First-principles data

Calculations on molybdenum substituting for aluminum in ordered Ga0.875Al0.125As (space group F-43m, cubic) (atomically ordered alloy, growth limit most favourable to defect formation, molybdenum and aluminum chemical potentials of -0.36 and -0.99 eV, respectively, measured from the elements) with r2SCAN with HSE06 band edges (remark: the defect may not keep this charge in a larger cell; not checked against measurements) yield a formation energy with Fermi level at valence band top (charge +2) of 2.04 eV and a formation energy with Fermi level at valence band top (charge -2) of 5.75 eV.
With r2SCAN+rVV10, we obtain for an isolated Au adatom on a 1T-SnS2 monolayer (remark: may depend on the cell and k-mesh) a distance to the nearest S atom (at its lowest site) of 2.28 Å, a height above the clean surface's outermost atom (at its lowest site) of 0.52 Å, a Bader charge (at its lowest site) of 0.08 e and a magnitude of its Hirshfeld spin moment (at its lowest site) of 0.00 μB.
Calculations on the reaction 2 Ni(EtCp)2(g) + 3 [Al(CH3)2Cl]2(g) + 5/2 H2(g) → Ni2Al3(s) + 3 Al(CH3)Cl2(g) + 4 cyclo[C(CHCH3)CHCHCHCH](g) + 9 CH4(g) with optB88-vdW//rev-vdW-DF2 (remark: this method missed its lab check, putting depositions too far uphill) yield an electronic reaction energy of -1.40 eV, a reaction free energy with each gas at 1 bar (200 °C) of -6.84 eV, a reaction free energy with each gas at 1 bar (300 °C) of -7.95 eV and a reaction free energy with each gas at 1 bar (400 °C) of -9.03 eV.
Calculations on the monoanion [Sn(C6H5O7)(OH)2(H2O)]⁻ in water solution (octahedral, singlet, ligand bound by 1 alcohol O and 2 carboxyl O, protonated at carboxyl O; ligand, in any protonation state: citrate) with B3LYP-D4/C-PCM with no outer waters yield a bond length from Sn to the ligand's alcohol O of 2.053 Å, a shortest bond length from Sn to the ligand's carboxyl O of 2.117 Å, a longest bond length from Sn to the ligand's carboxyl O of 2.146 Å, a bond length from Sn to hydroxide of 2.009 Å and a bond length from Sn to water of 2.263 Å.
Calculations on Si on As's site next to Si on As's site in zinc-blende GaAs (space group F-43m) (in its lowest form at each charge) with DD-r2SCAN yield a relaxation volume (charge 0) of -1.7 Å³, a slope of the formation energy with tensile biaxial strain in the (001) plane (charge 0, minimum over orientations) of -23 meV/%, a slope of the formation energy with tensile biaxial strain in the (001) plane (charge 0, maximum over orientations) of 74 meV/%, a slope of the formation energy with tensile strain under uniaxial stress along [110] (charge 0, minimum over orientations) of -35 meV/% and a slope of the formation energy with tensile strain under uniaxial stress along [110] (charge 0, maximum over orientations) of 107 meV/%.
Calculations on an O atom (bonded to 2 Ga and 1 Zn; 2.82 Å from the defect) at an O vacancy (charge 0; the missing O was bonded to 1 Ga and 3 Zn; nearest metals Ga at 1.4 Å, Zn at 1.6 Å, Zn at 2.2 Å, Zn at 2.3 Å and Zn at 3.2 Å) in amorphous gallium zinc oxide with an atomic Ga:Zn ratio of 1:2 with HSE06 on r2SCAN geometries (remark: such values missed their lab check; a learned potential made the glass) yield a quadrupole coupling C_Q of ¹⁷O of 4.79 MHz.
With r2SCAN+rVV10//rev-vdW-DF2, we obtain for the reaction SiH2Cl2* → SiHCl2* + H* on Si-terminated tetragonal WSi2(112) precovered with 14.5 O per nm² (1.24 nm² cell) (remark: not checked against measurements; the surface itself rearranges; it may split as it lands; the layer rearranges into a higher form than its reference, and a lower one may exist; an adsorbed state may be short-lived; the layer rearranges into a lower form than its reference; the layer has a lower arrangement that the search missed; may include a further rebuilding of the surface) a reaction energy (each species adsorbed separately) of 0.55 eV.
With PBEsol on HSE06 geometries, we obtain for a vacancy–hydrogen defect pair (V_B–H_i) in boron nitride (BN) (space group F-43m, cubic) (charge -1, spin 1/2, about Cs symmetry, nucleus: N with 4 B at 1.56 to 1.58 Å, 2.43 Å from the atom with the most spin, mean of 2 alike) an isotropic ¹⁴N hyperfine coupling a of 5.90 MHz, an axial ¹⁴N hyperfine coupling b (A∥ = a + 2b) of 2.49 MHz, a quadrupole coupling eQVzz/h of ¹⁴N of 0.13 MHz and a net spin on the atom (in its Voronoi cell) of 0.040 electrons.
Calculations on the 96 O atoms in InGaZnO4 quenched into the amorphous state at 3 K ps⁻¹ (non-defective cell, melt-quench realization 6) with HSE06 on r2SCAN geometries (remark: such values missed their lab check; a learned potential made the glass) yield a mean size of the quadrupole coupling C_Q of ¹⁷O (over all) of 3.79 MHz, a mean size of the quadrupole coupling C_Q of ¹⁷O (over the 47 bonded to 3 metals) of 4.95 MHz and a mean size of the quadrupole coupling C_Q of ¹⁷O (over the 49 bonded to 4 metals) of 2.68 MHz.
With PBEsol on HSE06 geometries, we obtain for the nitrogen-vacancy (NV) center (N_C–V_C) in carbon (C) (space group Fd-3m, cubic) (charge 0, spin 1/2, about Cs symmetry, nucleus: C with 4 C at 1.53 to 1.55 Å, 2.42 Å from the atom with the most spin, mean of 2 alike, the higher in isotropic coupling's size of 2 such) (remark: may be spin-contaminated) an isotropic ¹³C hyperfine coupling a of 26.9 MHz, an axial ¹³C hyperfine coupling b (A∥ = a + 2b) of 4.15 MHz and a net spin on the atom (in its Voronoi cell) of 0.033 electrons.
Calculations on near-interface As vacancy in HfO2/GaAs(110) (distance into GaAs from interface 1 of 0.9 Å, interface 1 being the upper (110) face of GaAs against HfO2, neighbours 3 Ga + 1 Hf) with hybrid DFT (HSE06) (remark: one site in one model; a metastable level; the defect moves or rebonds away from this site; includes a wider rearrangement of the stack; not converged with the cell's size; this method missed its lab check) yield a transition level above valence band of GaAs (-2/-3) of 0.96 eV, a transition level below conduction band of GaAs (-2/-3) of 0.29 eV, a transition level above valence band of amorphous HfO2 (-2/-3) of 4.44 eV and a transition level below conduction band of amorphous HfO2 (-2/-3) of 1.12 eV.
Calculations on the reaction SiClOCH(CH3)2* → CH3CH(CH3)O* + SiCl* on Si/Ti-terminated C54-TiSi2(131) (axes a < b < c) with harmonic transition-state theory on optB88-vdW//rev-vdW-DF2 (remark: the same calculation in rev-vdW-DF2 missed its lab check on barriers) yield a log10 of the forward rate constant in s⁻¹ (200 °C) of 8.6, a log10 of the forward rate constant in s⁻¹ (300 °C) of 9.3, a log10 of the forward rate constant in s⁻¹ (400 °C) of 9.9 and a log10 of the backward rate constant in s⁻¹ (300 °C, per site at unit coverages) of 8.7.